Q: What does RPBE give for interstitial B at the tetragonal WSi2(110)/Si-terminated 3C-SiC(111) coincidence interface (one solute atom per 0.71 nm², matched at 4:9 surface cells, rotated by 0.2°, SiC strained by -1.7% and -2.5%) (remark: not checked against measurements; an idealized interface, with no sites tried inside the SiC)?
A: The segregation energy from an interstitial site in bulk WSi2 (negative if bound) (most stable site) is -2.35 eV.